First-principles data

Within r2SCAN, CdPb2S3 [Immm] (-0.8% biaxial strain in the (001) plane) is found to have a calculated smallest valence-to-conduction band gap at the same k-point of 1.504 eV. monoclinic ordered Mg<sub>0.25</sub>Hg<sub>0.5</sub>Zn<sub>0.25</sub>Te<sub>0.75</sub>S<sub>0.25</sub> [Cm] was studied in PET-OMat-S (machine-learned potential), where its average volume per atom equals 31.5 Å3/atom. LiY2Ag [P4/mmm] was studied in PBEsol, where its elastic stiffness coefficient c<sub>13</sub> equals 31.78 GPa, its elastic stiffness coefficient c<sub>33</sub> equals 65.83 GPa, its elastic stiffness coefficient c<sub>44</sub> equals 32.03 GPa, its polycrystalline Poisson's ratio ν (Hill average) equals 0.267, its polycrystalline longitudinal elastic wave velocity v<sub>l</sub> equals 3.983 km/s and its isotropic aggregate V<sub>S</sub> equals 2.246 km/s. Within LDA, tetragonal magnesium scandium zirconium nitride MgSc<sub>2</sub>ZrN<sub>4</sub> [I-42m] is found to have an average volume per atom of 13.9 Å3/atom. Within HSE06, SrGe2Te3 [P-3m1] is found to have a Debye temperature from elastic constants of 252.0 K. Within r2SCAN, orthorhombic WIr<sub>2</sub> intermetallic [Cmcm] is found to have an electrical resistivity at 300 K of 21.6 micro-ohm cm. Within r2SCAN+D3(BJ)-ATM, monoclinic N<sub>2</sub>S<sub>3</sub>O<sub>2</sub> [C2/c] is found to have a calculated smallest valence-to-conduction band gap at the same k-point of 1.741 eV. Within PBEsol, monoclinic Cu<sub>2</sub>CdSnSeSTe<sub>2</sub> [Cm] is found to have a polycrystalline longitudinal elastic wave velocity v<sub>l</sub> of 3.822 km/s, an isotropic aggregate V<sub>S</sub> of 1.873 km/s and a Debye temperature from elastic constants of 212.2 K. orthorhombic MgHfZnGa intermetallic [Pmmm] (ε<sub>biax</sub> = +0.75% in the (010) plane) was studied in r2SCAN, where its density of states N(E) averaged over approximately E<sub>F</sub> ± 0.2 eV equals 0.317 states/eV per atom, its average band velocity magnitude at E<sub>F</sub> equals 6.618 10⁵ m/s, its ΔE vs. the undeformed cell equals 1.117 meV per atom and its mean in-plane stress (negative in compression) equals 1.346 GPa. cubic HfV<sub>2</sub> (lattice fixed to that of TaV<sub>2</sub>) was studied in PBEsol, where its density of states N(E) averaged over approximately E<sub>F</sub> ± 0.2 eV equals 1.745 states/eV per atom. Within r2SCAN, PtCuGa [P63/mmc] is found to have a ΔE<sub>f</sub> of -0.38 eV atom⁻¹. orthorhombic CuInSTe [I2<sub>1</sub>2<sub>1</sub>2<sub>1</sub>] was studied in PBEsol, where its bulk modulus B<sub>0</sub> equals 61 GPa. Within HSE06, orthorhombic Fe<sub>2</sub>NiPd intermetallic [Cmmm] (remark: without LO-TO splitting) is found to have a maximum zone-center phonon frequency (no LO-TO splitting) of 281 cm-1. cubic rubidium sodium indium chloride Rb<sub>2</sub>NaInCl<sub>6</sub> [Fm-3m] was studied in G0W0+BSE, where its median ħω of optical transitions equals 10.70 eV. Within PET-OMat-S+D3(BJ) (machine-learned potential), rhombohedral strontium ruthenium zinc hydride SrRuZnH<sub>6</sub> [R3m] (lattice fixed to that of SrRuCdH<sub>6</sub>) (remark: without LO-TO splitting) is found to have a maximum zone-center phonon frequency (no LO-TO splitting) of 1836 cm-1. Within PBEsol+U, cubic barium titanium manganese oxide Ba<sub>2</sub>TiMnO<sub>6</sub> [Fm-3m] (lattice fixed to that of Ba<sub>2</sub>ZrMnO<sub>6</sub>) is found to have a magnetic moment per atom of 0.30 Bohr magnetons per atom.